At the r²SCAN+rVV10 level, a short-circuited TiN(111)/AlN(0001)/TiN(111) capacitor with a wurtzite film and N-terminated electrodes (single-domain film of 8 cation layers, sharp interfaces, rocksalt TiN electrodes strained to the film lattice) (remark: not checked against measurements; an electrode reconstructed) shows an out-of-plane polarization ratio P_mid-film/P_bulk of 101 %.

According to r2SCAN meta-GGA, W at the Hf position paired with interstitial H (W(Hf)–H(i)) in monoclinic ZrHfO4 in Pc, #7 (ordered alloy, ground-state structure in each charge state) (remark: the supercell may bias an open shell's anisotropy; not checked against measurements) has a lowest eigenvalue of the elastic dipole tensor in charge state 0 (positive for lattice expansion) of -4.0 eV, a middle principal value of the elastic dipole tensor P_ij at q = 0 (positive = expands the crystal) of -2.0 eV and a largest principal value of the elastic dipole tensor in charge state 0 (positive for lattice expansion) of 0.0 eV.

At the r²SCAN+rVV10 level, the reaction O-H* + Hf(NO3)4 → O-Hf(NO3)3* + HNO3 at a full inhibitor layer of bis(dimethylamino)dimethylsilane (bound by SiMe2(NMe2)2 + H* → SiC4H12N* + C2H7N; 2.1 per nm²), less one molecule per cell, on a-SiO2 (4.1 OH/nm²) (slab cell with a surface area of 1.45 nm²) (remark: one patch of a glass that a learned potential made; the reference layer relaxed to a lower form; the slab has a lower form) shows a shorter active H-O distance in the transition state of 1.15 angstrom, a max of the two reacting H-O distances at the TS of 1.26 angstrom, a transition-state Hf···O separation, minimum of 3 reacting pairs of 2.09 angstrom and a r_TS(Hf–O), longest of 3 reacting contacts of 3.41 angstrom.

According to DD-PBE0, interstitial O in amorphous In-Ga-Zn oxide (In:Ga:Zn = 2:1:1) (at a site where it rests at charge 0 as a peroxide ion, with O bonded to In at 2.25 Å, In at 2.34 Å, and O bonded to In at 2.23 Å, In at 2.29 Å, In at 2.30 Å, Fermi level at the conduction band minimum, against ½O2) (remark: a learned potential made the glass; not checked against measurements, and a related check on crystals missed; one site in one model) has a formation energy in charge state 0 of 0.79 eV and a formation energy in charge state -2 of -1.34 eV.

According to HSE06 on r²SCAN geometries, an O atom (bonded to 2 In and 2 Ga; to 2 In and 1 Ga without the defect; 3.29 Å from the defect) at interstitial H (charge -1; as a hydroxyl; nearest metals Ga at 2.4 Å, Zn at 2.6 Å, Zn at 2.8 Å, In at 2.9 Å and Ga at 3.0 Å) in non-crystalline In–Ga–Zn oxide with [In]:[Ga]:[Zn] = 4:2:3 (remark: such values missed their lab check; a learned potential made the glass; metals trap two of the electrons, and in HSE06 such forms are almost never as stable as charge +1) has a ¹⁷O quadrupole coupling constant (C_Q) of -2.23 MHz.

At the r²SCAN+rVV10 level, AlN(0001), with NH2 on three in four of the top Al atoms and NH3 on the rest, after replacing 6.0 NH2 per nm² by Cl (1.00 nm² cell) (remark: a rebuilt layer, which a real surface needn't reach; the polar slab has an unscreened field) shows an initial-state mean Bader charge of the surface aluminum atoms that go on to bond 1 added Cl of 2.50 e, a mean atoms-in-molecules (AIM) Bader charge after the modification for surface Al having 1 added Cl in its coordination shell of 2.49 e, an average initial length of the Al–N back bonds left unbroken by the modification, for surface Al atoms that bond to 1 added Cl of 1.899 angstrom and a mean bond distance from surface Al carrying 1 added Cl to its back-bonded N neighbors, intact bonds, after modification of 1.880 angstrom.

According to RPBE, the Zr adatom on Al-terminated D023 Al3Zr(001) (ideal cut, lowest-energy termination) (remark: not checked against measurements; its lowest form is Zr on Al's site plus Al adatom; this ideal face wouldn't be stable in equilibrium) has an E_f^eff at 300 °C (relative to stoichiometric bulk) of 0.84 eV.

According to RPBE//r²SCAN+rVV10, the ligand transfer F* + Sn(acac)2 → acac* + SnF(acac), which hands acac to a top Zr atom (originally bonded to 6 F) on β-ZrF4(100) slab (A = 1.54 nm² per surface cell) (remark: r2SCAN+rVV10 missed its lab check on barriers; a lower path may exist) has an E_a from the adsorbed state of 0.04 eV, an apparent activation barrier relative to the separated reactants of 0.05 eV, a reverse activation barrier relative to the adsorbed products of 0.38 eV and an effective activation energy E_a,eff (largest uphill climb from any state to a later one, desorption included) of 0.05 eV.

According to rev-vdW-DF2, the reaction N2H4* + Br* → NH2NH* + HBr* on Mo(110) precovered with 3.6 Br per nm² (1.12 nm² cell) (remark: this method missed its lab check on clean surfaces' barriers) has an E_act vs. separately adsorbed reactants of 2.05 eV and an activation energy of the reverse reaction from the separately adsorbed products of 0.74 eV.

According to r2SCAN meta-GGA, S substituting for Si at the (112)[1-10] symmetric tilt grain boundary in C11b WSi2 (most stable site, one solute atom per 0.82 nm²) has a shortest S–Si interatomic distance involving the solute of 2.24 angstrom, a shortest S–W interatomic distance involving the solute of 2.46 angstrom, a Bader charge of the sulfur solute of -1.21 e and a V_Voronoi of the S solute of 16.2 Å3.

According to r²SCAN+rVV10, a free-standing (111) slab of polar orthorhombic (Pca21) ZrO2 with 5 cation layers (bulk P along [001], 1 surface oxygen per face per 46 Å² cell replaced, each by 2 fluorine atoms) (remark: not checked against measurements; it may have no barrier to the lower form; only metastable) has a mean Bader charge of the cations in cation layer 1 from the face the polarization points toward of 2.68 e, a mean Bader charge of the cations in cation layer 2 from the face the polarization points toward of 2.68 e, a mean Bader charge of the cations in cation layer 3 from the face the polarization points toward of 2.68 e, a mean Bader charge of the cations in cation layer 4 from the face the polarization points toward of 2.68 e and a mean Bader charge of the cations in cation layer 5 from the face the polarization points toward of 2.68 e.

At the transition-state theory on optB88-vdW//r²SCAN+rVV10 level, the reaction MoF6 → MoF5* + F* at a full inhibitor layer of butanethiol (bound by BuSH → C4H9* + S* + ½ H2; 2.7 per nm²) on bare W(110) (1.48 nm² cell, gas at 10 Pa) (remark: not checked against measurements; a higher saddle may lie on the way; an unconfirmed saddle; its electronic state is in doubt; the inhibitors move aside, over an unknown barrier; with estimated vibrations) shows an Arrhenius activation energy of the surface reaction starting from the adsorbed state at 400 °C of 0.23 eV, a log10 of the first-order rate constant for reaction of the adsorbed species, in s⁻¹, at 400 °C of 11.5, a log10 of the backward rate constant (s⁻¹) at 400 °C of 9.8 and a log₁₀ of the forward reaction rate per surface site (s⁻¹) at 400 °C, back reaction ignored of 4.1.

At the rev-vdW-DF2 level, CH2CCH2 adsorbed on the Al/Ir termination of IrAl(110) shows a ΔE_ZPE upon adsorption of 0.09 eV, a Bader charge on the adsorbate (net) of -0.85 e, an adsorption-induced work function change at a coverage of one adsorbate per 1.02 nm² of -0.33 eV and a largest harmonic frequency of the adsorbed species of 3014 cm-1.

According to optB88-vdW//rev-vdW-DF2, the reaction MoO2(NH2)Cl* → MoO2(HCl)(NH)* on Mo/N-terminated β-Mo2N(001) (remark: the same calculation in rev-vdW-DF2 missed its lab check; the program warned about an electronic state; probably too high; no saddle, and the path may rise further; the top lies below the separated reactants or products) has an E_a along the proposed path (from the adsorbed reactant) of 2.68 eV.

According to r²SCAN on r²SCAN+rVV10 geometries, an F atom (bonded to C; one of 2 alike) of intact adsorbed CHF3 on hydroxyl-covered monoclinic HfO2(-111) with OH densities of 2.3 nm⁻² (terminal) and 2.3 nm⁻² (bridging) (surface coverage 0.76 nm⁻²) has a Bader effective charge of fluorine in the ground state of -0.67 e, a Bader charge of F with the core hole (hole charge included) of 0.08 e, a Bader electron gain ΔN of the adsorbate in response to core ionization (overestimates the transferred charge) of 0.08 and a spread of the F 1s initial-state shifts across like atoms (highest minus lowest) of 0.06 eV.

According to LAK on r²SCAN geometries, an O atom (neighbours Ga at 1.89 Å (which has 4 O), Ga at 1.93 Å (4 O), In at 2.17 Å (5 O), In at 2.56 Å (5 O); 1.69 Å from the defect) at an O vacancy (charge +2; the missing O was bonded to 3 In and 1 Ga; nearest metals In at 2.1 Å, Ga at 2.1 Å, In at 2.4 Å, In at 2.7 Å and Ga at 3.1 Å) in amorphous In-Ga-O with In:Ga = 2:1 (remark: such values missed their lab check; a learned potential made the glass) has a ¹⁷O quadrupole coupling constant (C_Q) of 3.11 MHz and a η (EFG) of 0.35.

At the scalar-relativistic Hartree-Fock level, the Mg + Ba system (two neutral atoms in free space) (lowest electronic state obtained, classical binary collision, repulsive part of the potential only, energy in the centre-of-mass frame) (remark: not checked against measurements) shows a σ_m at 100 eV of 4.47 Å², a σ_m at 300 eV of 2.43 Å², a σ_m at 1000 eV of 1.20 Å² and a σ_m at 3000 eV of 0.560 Å².

At the RPBE//rev-vdW-DF2 level, surface decomposition of SiCl2OCH(CH3)2* to SiClOCH(CH3)2* + Cl* on the Si termination of TiSi2(111) in the C54 phase shows an intrinsic activation energy of the surface step, from the adsorbed reactant of 0.38 eV.

As measured, Ge (Fd-3m) has a defect level above the valence band of 0.081 eV (for Co, donor, D+) and a defect level below the conduction band of 0.58 eV (for Co, 300 K, donor). At the HSE06 hybrid DFT level, Co at a substitutional site (CoGe) in Ge (μ_tot(q = +1) = 0 μB, μ_tot(q = 0) = 1 μB) (remark: may be a broken-symmetry spin state; one charge would lose its carrier to a band; this level is far from its measurements) shows a charge-state transition level (+1/0) referenced to the VBM of -0.24 eV and a charge-state transition level (+1/0) under the CBM of 1.03 eV.

According to r²SCAN+rVV10, a C atom (bonded to 3 H and C; one of 3 alike) of gaseous triethylgallium (GaEt3) (single molecule in vacuum) has a C–H bond length of 1.09 angstrom and a bond distance R(C–C) of 1.53 angstrom.

According to HSE06 hybrid DFT, interstitial O (O(i)) in beta-Si3N4 (charge -1, spin 1/2, about Cs symmetry, nucleus: Si with 1 O at 1.76 Å and 4 N at 1.77 to 1.92 Å, 1.76 Å from the atom with the most spin) (remark: this charge is never the stable one; the isotropic part lacks core polarization) has a Si-29 contact hyperfine constant of 28.5 MHz and an axial spin-dipolar term b of the ²⁹Si A-tensor (A∥ = a_iso + 2b) of -0.51 MHz.

According to B2GP-PLYP-D3(BJ)//ωB97X-D3(BJ), the reaction Zn(SiH3)(g) → Zn(g) + SiH3(g) (remark: not checked against measurements) has a BDE at 0 K of 0.59 eV.

According to r²SCAN-D4//ωB97X-D3(BJ), gaseous AlH3(PMe3) (name: trihydrido(trimethylphosphine)aluminium) (remark: not checked against measurements) has a VIE of 9.13 eV and an ionization energy (adiabatic, cation in loosely held pieces) of 7.65 eV.

According to DLPNO-CCSD(T)/CBS//B3LYP-D4 plus ωB97M-V/SMD solvation, the formation of In(OH)2(OOH)(H2O) and Ga(OH)3(H2O) from H2O2 and In(OH)2(OGa(OH)2(H2O))(H2O) in aqueous solution (undissociated species, c = 1 mol/L, pure H2O as implicit solvent only) (remark: checked against only a few measurements) has a ΔG_rxn at 25 °C of 44.5 kJ mol⁻¹.